DFT results

Within PBEsol on r²SCAN geometries, Co migration by the vacancy mechanism in W (Pm-3n) (on W's site, paired with a vacancy of W) is found to have a magnetic moment of Co (at the transition state) of 0.0 μB.
the reaction SnF3Br(g) → SnF3(g) + Br(g) was studied in B2GP-PLYP-D3(BJ)//ωB97X-D3(BJ) (remark: not checked against measurements), where its bond dissociation energy at 0 K equals 3.04 eV.
Rh(CH2CHCHCH)Cp adsorbed on Rh(111) was studied in rev-vdW-DF2 (remark: this method missed its lab check), where its formation energy (against Rh(s), CH4(g) and H2(g)) equals 7.92 eV.
Within PBE0-D3(BJ), gaseous InMe2(SiMe3) is found to have a dipole moment of 0.73 D, a HOMO energy of -6.22 eV, a theoretical HOMO-LUMO gap of 4.89 eV, a zero-point energy of 475.3 kJ/mol, a standard entropy at 298 K of 519 J/(mol K) and a harmonic wavenumber of the strongest infrared band of 862 cm-1.
Within r²SCAN+rVV10//rev-vdW-DF2, Co(cyclo[CCHCHCHCH])(CO)2 adsorbed on Co/Si-terminated CoSi2(110) (remark: the same calculation in rev-vdW-DF2 missed its lab check) is found to have a formation energy (against Co(s), CH4(g), H2O(g) and H2(g)) of 8.91 eV.
Within r²SCAN+rVV10, the reaction Hf(NMe2)4 → C8H23HfN4* + H* (by C-H scission; Hf(NMe2)4 = tetrakis(dimethylamido)hafnium) at a full inhibitor layer of hexamethyldisilazane (bound by SiMe3(NHSiMe3) → Si2C6H18N* + ½ H2; 1.9 per nm²), less one molecule per cell, on clean ruthenium (0001) surface (1.57 nm² supercell) (remark: other bonds change too) is found to have a reacting C-H distance at the transition state of 1.47 Å, a reacting H-Ru distance at the transition state of 1.65 Å and a reacting C-Ru distance at the transition state of 2.23 Å.
a wurtzite-phase Al0.67Sc0.33N (0001) layer between two grounded N-terminated VN (111) contacts (8 cation planes in the film, cation-ordered with zigzag chains of the minority species, lattice mismatch taken up by straining the rock-salt VN, sharp-interface monodomain model) was studied in self-consistent HSE06 on r²SCAN+rVV10 geometries (remark: not checked against measurements; an electrode reconstructed; sensitive to spin; a hybrid is unreliable in the metal), where its out-of-plane electric field in the film (negative if it opposes the polarization) equals -0.2 MV/cm.
A Zn atom (bonded to 4 O at 1.88 to 2.02 Å; 5.1 Å into the amorphous InGa3Zn2O8 from the interface) in a stack of amorphous Al2O3 film on amorphous InGa3Zn2O8 was studied in DFT-HSE06 (remark: one small model of the interface), where its intrinsic-atomic-orbital (IAO) charge of Zn (ground state) equals 1.51 e.
Within r²SCAN+rVV10, the reaction O-H* + Ru(chd)(CO)3 → O-Ru(CO)3(chd·H)* (Ru(chd)(CO)3 = tricarbonyl(1,3-cyclohexadiene)ruthenium) at a full inhibitor layer of bis(dimethylamino)dimethylsilane (bound by SiMe2(NMe2)2 + H* → SiC4H12N* + C2H7N; 2.1 per nm²) on amorphous SiO2 with 4.1 OH per 100 Å² of surface (1.45 nm² supercell) (remark: not checked against measurements; from a constrained structure, not a true saddle; one patch of a glass that a learned potential made; the slab has a lower form) is found to have a transition-state energy (relative to the separated reactants) of 3.75 eV, an activation barrier (from the adsorbed state) of 4.49 eV and a shift of the transition-state energy by the inhibitor (inhibited less uninhibited surface, each at its best site) of 3.83 eV.
The (Vac_O + H_i) complex in beta-Ga2O3 (O sublattice position coordinated by 3 Ga atoms, mean separation 1.91 Å, total spin magnetization 1 μB (charge state +2), 0 μB (charge state +1), metastable state of the +2 defect) was studied in DFT-HSE06 (remark: one charge is never the lowest (negative U); the pair isn't bound at some charges), where its transition level above valence band (+2/+1) equals 0.03 eV and its transition level below conduction band (+2/+1) equals 4.18 eV.
Within DFT (LDA), Mn on the Al site at the Σ3 (111)[1-10] symmetric tilt grain boundary of CsCl-type NiAl (7.04 solute atoms/nm²) is found to have a magnetic moment of the Mn solute of 3.29 μB.
Within DFT-r2SCAN, the (Ge_Si + N_Si) complex in diamond cubic Si (trigonal C_3v center, charge q = -1) is found to have a mean distance from N to 3 Si neighbours (for the defect's N, 64-site cell, one k-point) of 1.837 Å and a net spin moment of 0 μB.
Within r²SCAN+rVV10, AlCl3 on the bare NiO(100) surface (intact molecule, surface coverage 0.73 nm^-2) (remark: not checked against measurements; no Hubbard U; counts from the monomer, though the vapour can be largely dimers) is found to have an adsorption energy (negative if bound) of -3.09 eV.
Within a collision-limit estimate on PBE0-D3(BJ) with Lindemann falloff, the gas-phase reaction AlH2(hfac) → AlH(hfac) + H (hfac: hexafluoroacetylacetonate) (remark: not checked against measurements) is found to have a log10 of an upper bound on the rate constant in s⁻¹ (300 °C, in 100 Pa of N2) of -7.1.
Within r²SCAN+rVV10 on rev-vdW-DF2 geometries, an ordered monolayer of the phosphonic acid C12H27O3P (R-PO(OH)2 → RPO3H* + ½ H2, R = dodecyl) on bare Au(111) substrate (remark: not checked against measurements; without the herringbone reconstruction; a small difference, which magnifies errors) is found to have a reaction energy per added molecule (on going from 3.43 to 3.92 per nm², negative if favourable) of -1.5 eV and a reaction energy per added molecule (on going from 3.92 to 4.58 per nm², negative if favourable) of -2.1 eV.
Within r²SCAN+rVV10, polar o-HfO2 with 6.25% of the cations replaced by Ce (0 GPa, Hf30Ce2O64 quasirandom supercell, single configuration) is found to have a mean Bader charge of Ce of 2.41 e, a mean Bader charge of Hf of 2.73 e and a mean Bader charge of O of -1.36 e.